Calculated properties

When a Ga atom (neighbours O at 1.83, 1.88, 2.08 and 2.25 Å; H at 1.66 Å; nearest metal In at 3.09 Å; 1.66 Å from the defect) at an O vacancy holding one H (charge +1; as H on metal; the missing O was bonded to 2 In and 1 Ga; nearest metals Ga at 1.8 Å, In at 2.1 Å, In at 2.6 Å, In at 3.2 Å and In at 3.7 Å) in amorphous InGaZnO_x (In/Ga/Zn molar ratio 3/1/1) is calculated with LAK on r²SCAN geometries (remark: such values missed their lab check; a learned potential made the glass), the quadrupole coupling C_Q of ⁷¹Ga is 21.1 MHz and the field-gradient asymmetry η is 0.57.
When a Ga atom (bonded to 4 O; 3.63 Å from the defect) at interstitial H (charge -1; as H on metal; nearest metals Ga at 1.7 Å, Ga at 1.9 Å, Ga at 2.7 Å, Ga at 3.3 Å and Ga at 3.4 Å) in amorphous Ga-Zn oxide (Ga:Zn = 5:1) is calculated with r2SCAN (remark: such values missed their lab check; a learned potential made the glass; usually not the lowest form at this charge), the quadrupole coupling C_Q of ⁷¹Ga is -8.4 MHz and the field-gradient asymmetry η is 0.62.
When a Ga atom (bonded to 5 O at 1.84 to 2.22 Å) in amorphous In-Ga oxide (In:Ga = 1:2) (defect-free, quenched sample 5) is calculated with r²SCAN with semicore states (remark: such values missed their lab check; a learned potential made the glass), the quadrupole coupling C_Q of ⁷¹Ga is -20.5 MHz.
We ran r2SCAN on a Ga atom (bonded to 4 O; 3.33 Å from the defect) at an O vacancy holding one H (charge -1; as H on metal; the missing O was bonded to 2 Ga and 1 Zn; nearest metals Ga at 1.5 Å, Ga at 1.7 Å, Zn at 2.3 Å, Ga at 3.2 Å and Ga at 3.3 Å) in amorphous InGaZnO_x (In/Ga/Zn molar ratio 1/3/2) (remark: such values missed their lab check; a learned potential made the glass; metals trap two of the electrons, and in HSE06 such forms are almost never as stable as charge +1) and found that its quadrupole coupling C_Q of ⁷¹Ga is -7.5 MHz and its field-gradient asymmetry η is 0.68.
When a Ga atom (bonded to 5 O at 1.82 to 2.25 Å) in amorphous In-Ga-O with In:Ga = 1:5 (defect-free, quenched sample 6) is calculated with LAK on r²SCAN geometries (remark: such values missed their lab check; a learned potential made the glass), the quadrupole coupling C_Q of ⁷¹Ga is 27.2 MHz.
When a Ga atom (bonded to 4 O; 2.07 Å from the defect) at an O vacancy (charge +2; the missing O was bonded to 3 Ga; nearest metals Ga at 1.9 Å, Ga at 2.1 Å, Ga at 2.4 Å, Ga at 3.5 Å and Ga at 3.5 Å) in amorphous-phase Ga2O3 is calculated with LAK on r²SCAN geometries (remark: such values missed their lab check; a learned potential made the glass; the sign means little, as η is near 1), the quadrupole coupling C_Q of ⁷¹Ga is -13.7 MHz.
When a Ga atom (bonded to 4 O; 3.73 Å from the defect) at an O vacancy holding one H (charge +1; as H on metal; the missing O was bonded to 1 In and 2 Ga; nearest metals Ga at 1.6 Å, In at 2.5 Å, Ga at 2.8 Å, Ga at 2.8 Å and In at 3.2 Å) in amorphous InGaZnO_x (In/Ga/Zn molar ratio 2/3/1) is calculated with r2SCAN (remark: such values missed their lab check; a learned potential made the glass; includes a lasting rearrangement of the glass), the quadrupole coupling C_Q of ⁷¹Ga is -7.7 MHz and the field-gradient asymmetry η is 0.87.
We ran r2SCAN on a Ga atom (with a share of the trapped electrons; neighbours O at 1.93, 1.97, 2.05 and 2.09 Å; nearest metal Ga at 2.54 Å; 1.73 Å from the defect) at an O vacancy (charge 0; the missing O was bonded to 2 Ga; nearest metals Ga at 1.7 Å, Ga at 1.7 Å, Zn at 2.7 Å, Ga at 2.9 Å and Zn at 3.1 Å) in amorphous InGaZnO_x (In/Ga/Zn molar ratio 1/4/1) (remark: such values missed their lab check; a learned potential made the glass) and found that its quadrupole coupling C_Q of ⁷¹Ga is -18.9 MHz and its field-gradient asymmetry η is 0.15.
When a Ga atom (bonded to 4 O; to 5 O without the defect; 3.48 Å from the defect) at an O vacancy holding two H (charge +2; as one H on metal and a hydroxyl; the missing O was bonded to 2 Ga and 2 Zn; nearest metals Ga at 1.7 Å, Ga at 2.3 Å, Zn at 2.4 Å, Zn at 2.5 Å and Ga at 3.5 Å) in amorphous Ga-Zn oxide (Ga:Zn = 2:1) is calculated with LAK on r²SCAN geometries (remark: such values missed their lab check; a learned potential made the glass), the quadrupole coupling C_Q of ⁷¹Ga is 19.4 MHz.
When a Ga atom (bonded to 6 O at 1.86 to 2.17 Å) in amorphous In-Ga-O with In:Ga = 2:1 (defect-free, quenched sample 8) is calculated with r²SCAN with semicore states (remark: such values missed their lab check; a learned potential made the glass), the quadrupole coupling C_Q of ⁷¹Ga is -28.0 MHz.
We ran HSE06 on r²SCAN geometries on a Ga atom (bonded to 4 O; 3.89 Å from the defect) at interstitial H (charge +1; as a hydroxyl; nearest metals Zn at 2.4 Å, Zn at 2.5 Å, Ga at 2.6 Å, Zn at 2.7 Å and Ga at 3.4 Å) in amorphous Ga-Zn-O with Ga:Zn = 1:2 (remark: such values missed their lab check; a learned potential made the glass; includes a lasting rearrangement of the glass) and found that its quadrupole coupling C_Q of ⁷¹Ga is 11.8 MHz.
We ran HSE06 on r²SCAN geometries on a Ga atom (bonded to 4 O; 2.84 Å from the defect) at interstitial H (charge +1; as a hydroxyl; nearest metals In at 2.5 Å, Zn at 2.5 Å, Zn at 2.5 Å, Ga at 2.8 Å and Zn at 3.1 Å) in amorphous-phase InGaZnO4 (remark: such values missed their lab check; a learned potential made the glass) and found that its quadrupole coupling C_Q of ⁷¹Ga is 15.6 MHz.
When a Ga atom (bonded to 4 O; 3.06 Å from the defect) at an O vacancy holding two H (charge +2; as one H on metal and a hydroxyl; the missing O was bonded to 1 Ga and 3 Zn; nearest metals Ga at 1.6 Å, Zn at 2.1 Å, Zn at 2.1 Å, Zn at 2.6 Å and In at 3.4 Å) in amorphous InGaZnO_x (In/Ga/Zn molar ratio 1/3/6) is calculated with HSE06 on r²SCAN geometries (remark: such values missed their lab check; a learned potential made the glass), the quadrupole coupling C_Q of ⁷¹Ga is -19.4 MHz.
We ran r2SCAN on a Ga atom (neighbours O at 1.80, 1.85 and 1.86 Å; H at 1.58 Å; nearest metal Zn at 2.98 Å; 1.58 Å from the defect) at an O vacancy with one H 2.4 Å away (charge -1; as H on metal; the missing O was bonded to 3 Ga; the metals nearest to the vacant site are Ga at 1.4 Å, Zn at 2.0 Å, Ga at 2.3 Å, Zn at 3.0 Å and Ga at 3.2 Å) in amorphous In-Ga-Zn oxide (In:Ga:Zn = 1:2:1) (remark: such values missed their lab check; a learned potential made the glass; metals trap two of the electrons, and in HSE06 such forms are almost never as stable as charge +1) and found that its quadrupole coupling C_Q of ⁷¹Ga is 9.6 MHz and its field-gradient asymmetry η is 0.74.
We ran HSE06 on r²SCAN geometries on a Ga atom (bonded to 4 O; 3.30 Å from the defect) at an O vacancy holding two H (charge 0; as two H on metals; the missing O was bonded to 2 Ga and 1 Zn; nearest metals Ga at 1.8 Å, Ga at 2.1 Å, Zn at 2.1 Å, Ga at 3.5 Å and Zn at 3.7 Å) in amorphous Ga-Zn-O with Ga:Zn = 1:1 (remark: such values missed their lab check; a learned potential made the glass) and found that its quadrupole coupling C_Q of ⁷¹Ga is 24.1 MHz.
When a Ga atom (bonded to 4 O; to 5 O without the defect; 2.37 Å from the defect) at an O vacancy (charge +2; the missing O was bonded to 3 In and 1 Ga; nearest metals In at 2.2 Å, In at 2.3 Å, Ga at 2.4 Å, In at 2.5 Å and In at 3.3 Å) in amorphous InGaZnO_x (In/Ga/Zn molar ratio 2/1/1) is calculated with LAK on r²SCAN geometries (remark: such values missed their lab check; a learned potential made the glass; the sign means little, as η is near 1), the quadrupole coupling C_Q of ⁷¹Ga is -14.4 MHz.